* Bi₂O₂Se [I4/mmm], cleavage fracture on (001) planes, anti-ThCr2Si2-type structure, with a stepped cut in a cell of 3.89 × 7.79 Å: DFT-r2SCAN (remark: not checked against measurements; the clean faces are a reconstruction, which may need heat to form; may depend on the slab's thickness) relaxed work of separation (both faces together, for the lowest structure found in r2SCAN) 0.904 J/m²
* 2H-AlN, titanium–zirconium defect pair (TiAl–ZrAl), charge 0, spin 1, about Cs symmetry, nucleus: Al with 4 N at 1.88 to 1.92 Å, 3.0 Å from the atom with the most spin: r2SCAN on HSE06 geometries (remark: the ground state is unsure) quadrupole coupling eQVzz/h of ²⁷Al 4.03 MHz, net spin on the atom (in its Voronoi cell) 0.010 electrons
* sixfold-coordinated site on ScF₃(100), ligand transfer F* + AlCl(CH3)2 → CH3* + AlFCl(CH3), which hands CH3 to a top Sc atom (originally bonded to 6 F), surface area of 1.62 nm² per cell: transition-state theory on r2SCAN+rVV10 (remark: this method missed its lab check on barriers; a higher saddle may lie on the way; the products lie above the transition state) log10 of the rate constant of crossing the barrier in s⁻¹ (from the start of the path, 150 °C) 4.9, log10 of the rate constant of crossing the barrier in s⁻¹ (from the start of the path, 250 °C) 6.4, log10 of the rate constant of crossing the barrier in s⁻¹ (from the start of the path, 350 °C) 7.4
* a-In-Ga-O (cation ratio In:Ga = 1:2), O atom (neighbours Ga at 1.91 Å (which has 6 O), In at 2.09 Å (5 O), In at 2.23 Å (6 O)), quenched structure 7, no defects, broadening of 1 eV, energy axis shifted so the ZnO peak matches experiment: r2SCAN with half a core hole (remark: not checked against measurements; a learned potential made the glass) peak cross-section of the O K-edge absorption (1st of 3 peaks) 1.01 Mb, peak cross-section of the O K-edge absorption (2nd of 3 peaks) 0.85 Mb, peak cross-section of the O K-edge absorption (3rd of 3 peaks) 0.55 Mb
* co-substituted antipolar Pbca-HfO₂ with Al at a cation fraction of 6.25% and H at an anion fraction of 3.12%, 0 GPa, Hf₃₀Al₂O₆₂H₂ quasirandom supercell, single configuration: r2SCAN+rVV10 mean Bader charge of Al 2.60 e, mean Bader charge of Hf 2.72 e, mean Bader charge of H -0.63 e, mean Bader charge of O -1.38 e
* interstitial H at the Σ5 (210)[001] symmetric tilt grain boundary in fcc Cu, one H atom per 0.14 nm² of boundary, pulled along its normal at 0 K with the lateral lattice held, 30-site bicrystal 3.6 Å across at its narrowest with boundaries 12 Å apart, strain counted from the clean bicrystal's length, tension positive: RPBE normal stress (at 14.25% strain) 8.4 GPa, normal stress (at 18% strain) 8.7 GPa, normal stress (at 21% strain) 9.8 GPa, normal stress (at 24% strain) 10.6 GPa
* F–Si(111) (one Si–F bond per top-layer atom), C atom (bonded to H, N and C; one of 2 alike) of intact adsorbed pyridine, coverage 0.87 × 10¹⁴ cm⁻²: PBEsol ΔSCF on r2SCAN+rVV10 geometries (remark: an idealized termination; less sure, as electrons probably drifted into a level that the hole pulls down) core-level C 1s binding energy (from the vacuum level of the adsorbate-free surface, calibrated to one measured line) 292.40 eV
* adsorbed layer of atomic fluorine on the Al-terminated Al₃Ti(110) surface, 5.7 at./nm² of F: BEEF-vdW on rescaled rev-vdW-DF2 geometries (remark: the same calculation in rev-vdW-DF2 missed its lab check on pure metals) mean adsorption energy per F atom (F taken from gaseous HF minus ½ H2, negative if exothermic) -1.57 eV
* Si₀.₅Ge₀.₅(100)(2×1) with one F per dimer atom, etch step (*Ge)GeF3 → *GeF + GeF2(g) (GeF2 leaving; once the site has reacted with 2 F2), surface area of 1.22 nm² per cell: r2SCAN+rVV10 (remark: not checked against measurements; one random arrangement of the alloy; other bonds change too) reaction energy (to the adsorbed products, before desorption) 0.83 eV
* non-crystalline In–Ga–Zn oxide with [In]:[Ga]:[Zn] = 10:1:1, In atom (neighbours O at 2.15, 2.18, 2.20 and 2.33 Å; H at 1.74 Å; nearest metal Zn at 3.33 Å; 1.74 Å from the defect) at interstitial H (charge -1; as H on metal; nearest metals In at 1.7 Å, Zn at 2.2 Å, Ga at 3.0 Å, In at 3.1 Å and In at 3.5 Å): DFT-r2SCAN (remark: such values missed their lab check, which had only other elements; a learned potential made the glass; usually not the lowest form at this charge; includes a lasting rearrangement of the glass) quadrupole coupling C_Q of ¹¹⁵In -309 MHz, field-gradient asymmetry η 0.35
* wurtzite-structure ZnO with 25% of its cation sites occupied by Cd, (0001) film, 0% biaxial strain, one Zn₃₆Cd₁₂O₄₈ SQS: r2SCAN+rVV10 (remark: this method missed its lab check) optical permittivity perpendicular to c 5.05, optical permittivity along c 5.06
* aqueous-phase scission of the Si-C linkage by F⁻ in the Si(OH)₃-CH₃ cluster representing a low-κ organosilicate dielectric, 4 extra explicit H2O, [etchant] = 1 M, associative pathway: ωB97M-V/SMD//B3LYP-D4 (remark: this method missed its lab check) electronic energy of the reactant complex relative to the separated reactants -62.0 kJ/mol, electronic energy of the first transition state relative to the separated reactants (Si-F forms) -17.8 kJ/mol, electronic energy of the intermediate relative to the separated reactants (adduct) -32.8 kJ/mol, electronic energy of the second transition state relative to the separated reactants (Si-C breaks and H transfer) 99.9 kJ/mol, electronic energy of the product complex relative to the separated reactants -126.9 kJ/mol
* post-reactive complex in the gas-phase reaction of InFI₂ with HI to give InI₃ and HF, singlet spin state: ωB97X-D3(BJ) In-F distance (bond that the reaction breaks) 2.47 Å, In-F Mayer bond order (bond that the reaction breaks) 0.19, H-I distance (bond that the reaction breaks) 2.74 Å, H-I Mayer bond order (bond that the reaction breaks) 0.07, In-I distance (bond that the reaction forms) 2.64 Å, In-I Mayer bond order (bond that the reaction forms) 0.98
* gas-phase reaction PtClI(CO)₂ + HI → PtI₂(CO)₂ + HCl: transition-state theory with Eckart tunneling on ωB97M-V//ωB97X-D3(BJ) (remark: this method missed its lab check on rates) log10 of the rate constant in cm³ molecule⁻¹ s⁻¹ (100 °C, high-pressure limit) -20.4, log10 of the rate constant in cm³ molecule⁻¹ s⁻¹ (200 °C, high-pressure limit) -19.0, log10 of the rate constant in cm³ molecule⁻¹ s⁻¹ (300 °C, high-pressure limit) -18.1, log10 of the rate constant in cm³ molecule⁻¹ s⁻¹ (400 °C, high-pressure limit) -17.4
* surface reaction Ta(CH₃O)₄N(ads) + H(ads) → Ta(CH₃O)₃N(ads) + CH₃OH(ads) on N-terminated ε-TaN(101̄1): RPBE//rev-vdW-DF2 (remark: this method puts whole depositions too far uphill) reaction energy (each species adsorbed separately) 0.45 eV
* non-crystalline In–Ga–Zn oxide with [In]:[Ga]:[Zn] = 2:1:2, O atom (bonded to 2 In and 2 Zn; 2.57 Å from the defect) at interstitial H (charge +1; as a hydroxyl; nearest metals Zn at 2.4 Å, In at 2.7 Å, In at 2.7 Å, In at 2.8 Å and Zn at 2.9 Å): LAK on r2SCAN geometries (remark: such values missed their lab check; a learned potential made the glass) quadrupole coupling C_Q of ¹⁷O -2.41 MHz
* a-In-Zn-O (cation ratio In:Zn = 1:5), O atom (bonded to 2 In and 3 Zn at 2.03 to 2.42 Å), defect-free quenched configuration #5: HSE06 on r2SCAN geometries (remark: such values missed their lab check; a learned potential made the glass) quadrupole coupling C_Q of ¹⁷O -1.76 MHz
* clean (101) face of TiO₂ in the anatase structure, F atom (bonded to C; one of 7 alike) of intact adsorbed octafluorocyclobutane, coverage 0.86 × 10¹⁴ cm⁻²: r2SCAN ΔSCF on r2SCAN+rVV10 geometries (remark: not checked against measurements) core-level F 1s binding-energy shift (relative to F bonded to C in gaseous C4F8) -0.51 eV, initial-state part of the F 1s shift (relative to F bonded to C in gaseous C4F8) 0.23 eV, final-state (screening) part of the F 1s shift (relative to F bonded to C in gaseous C4F8) -0.74 eV
* Pb interstitial in a-Si₃N₄, net charge 0, mean of per-cell minimum-energy sites: HSE06 on r2SCAN geometries (remark: not checked against measurements; a learned potential made the glass; the guest binds to a flaw of the glass in some cells) solution energy (against a free Pb atom) -1.06 eV
* reaction AlH3(N(CH3)3)* → AlH2(N(CH3)3)* + H* on Al/Sc-terminated Al3Sc(111) precovered with 2.5 Me-amd per nm², 2.03 nm² cell, Me-amd: N,N'-dimethylacetamidinate: harmonic transition-state theory on rev-vdW-DF2 (remark: this method missed its lab check on clean surfaces' barriers; the layer rearranges into a higher form than its reference, and a lower one may exist; it may split as it lands; may be too fast, as any rise to the separated fragments isn't counted) log10 of the forward rate constant in s⁻¹ (200 °C) 12.0, log10 of the forward rate constant in s⁻¹ (300 °C) 12.1, log10 of the forward rate constant in s⁻¹ (400 °C) 12.3
* HfZrO4 [Pc], Y on Hf's site next to a vacancy of O, polar orthorhombic phase, Hf and Zr in alternate (001) planes, charge 0, spin 1/2, on the O site with 2 Hf and 1 Zr at a mean 2.11 Å, about C1 symmetry, nucleus: Y with 7 O at 2.21 to 3.02 Å, part of the defect, 3.8 Å from the atom with the most spin: DFT-HSE06 (remark: the isotropic part lacks core polarization) isotropic ⁸⁹Y hyperfine coupling a -67.4 MHz, axial ⁸⁹Y hyperfine coupling b (A∥ = a + 2b) -5.89 MHz
* non-crystalline In–Ga–Zn oxide with [In]:[Ga]:[Zn] = 3:1:1, In atom (bonded to 5 O; 3.67 Å from the defect) at an O vacancy with one H 2.8 Å away (charge -1; as H on metal; the missing O was bonded to 3 In; the metals nearest to the vacant site are In at 1.6 Å, In at 1.8 Å, In at 2.3 Å, In at 3.2 Å and Ga at 3.6 Å): LAK on r2SCAN geometries (remark: such values missed their lab check, which had only other elements; a learned potential made the glass; it may ionize in a larger cell; metals trap two of the electrons, and in HSE06 such forms are almost never as stable as charge +1) quadrupole coupling C_Q of ¹¹⁵In 291 MHz
* bare (1̄11) surface of monoclinic ZrO₂, surface Zr atom (bonded to 5 O, and to Cl of the adsorbate; 1.0 Å below the adsorbate-free surface's top heavy atom; one of 2 alike) beside the adsorbed product of the step SiCl3* → SiCl2* + Cl* (earlier: Si2Cl6 dissociates at its bond to SiCl3; SiCl3 = trichlorosilyl), coverage 0.75 × 10¹⁴ cm⁻²: PBEsol ΔSCF on r2SCAN+rVV10 geometries (remark: its lab check passed, but had no case like this; its calibration, in a metal, may not carry over; the product may have lower forms; less sure for a transition metal in a compound) core-level Zr 3d5/2 binding energy (from the vacuum level of the adsorbate-free surface, calibrated to one measured line) 186.64 eV
* hydroxylated monoclinic HfO₂(1̄11) surface (2.3 terminal OH/nm², 2.3 bridging OH/nm²), C atom (in C6H14O2Ti; bonded to H, O and 2 C; C-O 1.42 Å, C-C 1.52 Å) of the adsorbed product of the step O-H* + O-Ti(OiPr)3* → (O)2Ti(OiPr)2* + iPrOH (earlier: Ti(OiPr)4 binds at O-H and loses OiPr as iPrOH), coverage 0.76 × 10¹⁴ cm⁻²: PBEsol ΔSCF on r2SCAN+rVV10 geometries (remark: not checked against measurements; the product may have lower forms) core-level C 1s binding-energy shift (relative to C bonded to H, O and 2 C in gaseous Ti(OiPr)4) -0.14 eV